We ran ωB97M-V//ωB97X-D3(BJ) on the gas-phase dissociative ionization e⁻ + Zr(NCO)(NMe2)3 → Zr(NMe2)3⁺ + NCO + 2 e⁻ (remark: not checked against measurements) and found that its thermochemical threshold energy at 0 K is 10.63 eV.
We ran r2SCAN+rVV10 on the ligand transfer F* + GeCl4 → Cl* + GeFCl3, which hands Cl to a top Si atom (originally bonded to 3 O and 1 F) on amorphous SiO2 with 4.1 F/nm² (periodic surface cell, 1.45 nm² in area) (remark: one patch of a glass that a learned potential made; the surface is metastable, as it has a lower form) and found that its Cl-Si distance at the transition state (a bond that the reaction forms) is 2.18 Å, its Ge-F distance at the transition state (a bond that the reaction forms) is 1.95 Å, its Ge-Cl distance at the transition state (a bond that the reaction breaks) is 2.43 Å, its F-Si distance at the transition state (a bond that the reaction breaks) is 1.95 Å and its lower bound on the transition state's imaginary frequency is 83 cm-1.
We ran DFT-r2SCAN on a Ga atom (bonded to 5 O; to 4 O without the defect; 3.47 Å from the defect) at an O vacancy holding two H (charge +2; as one H on metal and a hydroxyl; the missing O was bonded to 1 Ga and 3 Zn; nearest metals Ga at 1.8 Å, Zn at 1.9 Å, Zn at 2.5 Å, Ga at 3.2 Å and Zn at 3.2 Å) in amorphous Ga-Zn oxide (Ga:Zn = 1:5) (remark: not checked against measurements; a learned potential made the glass; without the cell's charged background, about 0.2 eV higher per unit of positive charge; with the core hole its sign may differ) and found that its initial-state Ga 1s binding-energy shift (relative to its element's mean in the defect-free film) is 0.24 eV and its initial-state Ga 1s binding-energy shift (relative to the same atom without the defect) is 0.15 eV.
When the step SiH3OCH(CH3)2* → CH3CH(CH3)O* + SiH3* on the (131) surface of C54-TiSi2 (a < b < c) with Si/Ti termination is calculated with r2SCAN+rVV10//rev-vdW-DF2 (remark: not checked against measurements), the reaction energy (each species adsorbed separately) is -0.84 eV.
When the transition state of the gas-phase ligand exchange Rh(Me-amd)(CO)2 + SiH3N(CH3)2 → Rh(N(CH3)2)(CO)2 + SiH3N(C(CH3)(NCH3))(CH3) (singlet path, step 1 of 2; Me-amd: N,N'-dimethylacetamidinate) is calculated with ωB97X-D3(BJ), the Rh-N distance (bond that the reaction breaks) is 2.07 Å, the Rh-N Mayer bond order (bond that the reaction breaks) is 0.63, the Si-N distance (bond that the reaction breaks) is 1.78 Å, the Si-N Mayer bond order (bond that the reaction breaks) is 0.91, the Rh-N distance (bond that the reaction forms) is 2.35 Å and the Rh-N Mayer bond order (bond that the reaction forms) is 0.19.
We ran ωB97X-D3(BJ) on the gas-phase abstraction Ni(Me-amd)2 + OH → Ni(CH3NC(CH2)NCH3)(Me-amd) + H2O (Me-amd: N,N'-dimethylacetamidinate) and found that its Hirshfeld charge on the Ni in the first product is 0.21 e, its O-H distance (new bond in the second product) is 0.96 Å, its O-H Mayer bond order (new bond in the second product) is 1.00 and its Hirshfeld charge on the O in the second product is -0.33 e.
When the pre-reaction complex of the gas-phase ligand exchange ZrH2Cl2 + AlH3 → ZrH3Cl + AlH2Cl (2S+1 = 1) is calculated with r2SCAN-D4//ωB97X-D3(BJ) (remark: not checked against measurements), the enthalpy at 298 K relative to the separated reactants is -185.3 kJ/mol.
When Nb on Cd's site in zinc-blende CdTe (space group F-43m) (in the growth that favours it most, with chemical potentials relative to the elements of -0.17 eV for Nb and -0.18 eV for Cd) is calculated with r2SCAN+rVV10 with HSE06 band edges (remark: not checked against measurements), the formation energy with Fermi level at valence band top (charge +2) is 0.63 eV, the formation energy with Fermi level at valence band top (charge +1) is 0.80 eV, the formation energy with Fermi level at valence band top (charge 0) is 2.35 eV and the formation energy with Fermi level in mid gap is 1.58 eV.
When Ru_2 on hydroxylated monoclinic HfO2(-111), terminal OH density 2.3 nm⁻², bridging OH density 2.3 nm⁻² (most stable three-dimensional or standing geometry) is calculated with r2SCAN+rVV10, the shortest Ru-Ru distance within the cluster is 2.25 Å, the shortest distance to a surface O atom is 2.07 Å, the net Bader charge on the cluster is 0.13 e, the net Hirshfeld spin moment on the cluster is 3.9 μB and the adhesion energy against the free cluster frozen in this shape (positive if bound) is 2.73 eV.
We ran LAK on r2SCAN geometries on an O atom (bonded to 3 In and 1 Ga; 3.59 Å from the defect) at an O vacancy (charge 0; the missing O was bonded to 2 In and 2 Ga; nearest metals In at 2.0 Å, Ga at 2.0 Å, Ga at 2.4 Å, In at 2.9 Å and In at 3.4 Å) in amorphous In-Ga oxide (In:Ga = 1:1) (remark: such values missed their lab check; a learned potential made the glass) and found that its quadrupole coupling C_Q of ¹⁷O is -2.24 MHz.
We ran optB88-vdW//rev-vdW-DF2 on the reaction MoO2(acac)2* + O* → MoO2(CH3C(O)CHC(CH2)O)(acac)* + OH* on Mo(321) (acac: acetylacetonate) (remark: this method puts whole depositions too far uphill) and found that its reaction energy (each species adsorbed separately) is -0.51 eV.
When a Zn atom (bonded to 4 O at 1.93 to 1.99 Å) in a-InGaZnO (In:Ga:Zn = 2:1:3) (quenched sample no. 3, free of defects) is calculated with HSE06 on r2SCAN geometries (remark: such values missed their lab check; a learned potential made the glass), the quadrupole coupling C_Q of ⁶⁷Zn is 25.4 MHz.